## Sr₂Ba₂SO₃ in I4/mmm, no. 139
DFT (r2SCAN) results
electron effective mass m*: 0.49 m_0

## Rh in Fm-3m, Pb substituting for Rh, 1 in 27
DFT (r2SCAN) results
electronic density of states near the Fermi level (within about 0.4 eV): 1.407 states/eV per atom